| compound | system | theory | remark | result |
|---|---|---|---|---|
| a-Ta2O5 with OH coverage of 4.7 nm⁻² | Cl atom (in CH3AlCl; bonded to Al; accepting an H bond from O) of the adsorbed product of the step O-H* + AlMe2Cl → O-AlMeCl* + CH4, coverage 0.79 × 10¹⁴ cm⁻² | r2SCAN on r2SCAN+rVV10 geometries | one small patch, and a learned potential made the glass; the surface is metastable, as it has a lower form; the product may have lower forms | Bader charge of Cl (ground state) -0.82 e; Bader charge of Cl (with the core hole, counting its charge) 0.01 e; adsorbate's gain of Bader electrons with the core hole (which overstates the charge transfer) 0.12 |
| α-cristobalite SiO2(101) with 4.9 Q³ silanols/nm² | Cl atom (in Cl2Zr; bonded to Zr; one of 2 alike) of the adsorbed product of the step O-H* + O-ZrCl3* → (O)2ZrCl2* + HCl (earlier: ZrCl4 binds at O-H and loses Cl as HCl), coverage 0.61 × 10¹⁴ cm⁻² | r2SCAN on r2SCAN+rVV10 geometries | the product may have lower forms | Bader charge of Cl (ground state) -0.60 e; Bader charge of Cl (with the core hole, counting its charge) 0.11 e; adsorbate's gain of Bader electrons with the core hole (which overstates the charge transfer) 0.21; range of the initial-state Cl 2p3/2 shifts over the like atoms (highest less lowest) 0.30 eV |
| clean Cu2O(111) slab | Cl atom (in Cl3Si; bonded to Si, and to Cu of the surface) of reacted SiCl4 (split into Cl3Si (on Cu and O) and Cl (on Cu)), coverage 0.81 × 10¹⁴ cm⁻² | r2SCAN on r2SCAN+rVV10 geometries | another termination may be more stable; the surface is metastable, as it has a lower form; includes a rearrangement of the slab; other products may be lower | Bader charge of Cl (ground state) -0.69 e |
| bare (010) β-Ga2O3 | Cl atom (in Cl4Si2; bonded to Si; one of 4 alike) of reacted Si2Cl6 (split into Cl4Si2 (on O) and 2 × Cl (on Ga)), coverage 0.73 × 10¹⁴ cm⁻² | r2SCAN on r2SCAN+rVV10 geometries | the surface is metastable, as it has a lower form; other products may be lower | Bader charge of Cl (ground state) -0.74 e; Bader charge of Cl (with the core hole, counting its charge) 0.03 e; adsorbate's gain of Bader electrons with the core hole (which overstates the charge transfer) 0.19; range of the initial-state Cl 2p3/2 shifts over the like atoms (highest less lowest) 0.65 eV |